First-principles data

hexagonal Ba$_{2}$PbBr$_{3}$I$_{3}$ [P$\bar{6}$, no. 174] by ωB97X (remark: doubtful: it includes the strain energy of another functional's geometry) => energy relative to the P-62m order 54.81 meV/atom